First-principles data

| Crystal | Symmetry | System | Method | Remark | Result |
|---|---|---|---|---|---|
| La3Zn2Si | Cmmm | - | DFT (PBEsol) | - | formation energy -0.39 eV/atom |
| Na2Li2BaP2 | R-3m | - | DD-RSH-CAM+SOC | - | calculated band gap 1.76 eV |
| CaAcGaO4 | I4mm | - | DFT (r2SCAN) | - | volume 13.4 Å³/atom |
| Sr2CdO3 | I4/mmm | - | DFT (PBEsol) | - | shear modulus (Hill average) 55.41 GPa; Young's modulus (Hill average) 140.2 GPa; elastic constant C11 165.5 GPa; elastic constant C12 67.14 GPa; elastic constant C13 59.98 GPa |
| Ga5N3PAs | Imm2 | - | hybrid DFT (HSE06) | doubtful | calculated band gap 0.24 eV |
| LaNdRh4Pt6 | Immm | - | PET-OMat-S (machine-learned potential) | - | volume 18.3 Å³/atom |
| LuH2Cl | R-3m | - | HSE06+D3(BJ) | - | lowest optical phonon at the zone centre (negative if imaginary) 54.87 cm⁻¹ |
| Zn3S2Te | I-4m2 | uniaxial strain ε = -0.5% along [001] | Stillinger-Weber (force field) | - | energy relative to the unstrained cell 0.110 meV/atom; uniaxial stress, positive in tension -0.304 GPa |
| InAl3Te4 | P63mc | - | PET-MAD-S 1.6+D3(BJ) (machine-learned potential) | - | shear modulus (Hill average) 17.28 GPa; Young's modulus (Hill average) 42.62 GPa; elastic constant C11 70.19 GPa; elastic constant C12 19.65 GPa; elastic constant C13 8.16 GPa; elastic constant C33 39.75 GPa |
| InGa3Te2S2 | P3m1 | under +1.12% shear between [1-100] and [11-20] | PET-MAD-S 1.6+D3(BJ) (machine-learned potential) | without LO-TO splitting | highest zone-center phonon 311 cm-1 |
| HfNbSi2As2 | P4mm | - | DFT (r2SCAN) | - | density 7.821 g/cm³; mean distance to the nearest neighbour 2.641 Å; lattice constant a 3.540 Å; lattice constant c 8.087 Å; mean distance from the Hf site to its 9 nearest neighbours 2.767 Å |
| zinc-blende BeTe | - | uniaxial strain ε = -0.5% along [001] | DFT (PBEsol) | - | energy relative to the unstrained cell 0.140 meV/atom; uniaxial stress, positive in tension -0.381 GPa |
| AgTi4 | I4/mmm | - | vdW-DF-cx | - | density of states within about 0.2 eV of the Fermi level 1.268 states/eV per atom |
| Sr2MnO2F2 | I4/mmm | - | DFT (PBEsol) | not the ground state | bulk modulus 99 GPa |
| BaGa3Sn | I4mm | - | DFT (r2SCAN) | without LO-TO splitting | highest zone-center phonon 176 cm-1 |
| GeBiTe3 | R-3 | - | PET-OMat-S+D3(BJ) (machine-learned potential) | - | elastic constant C44 14.55 GPa; Poisson's ratio (Hill average) 0.276 |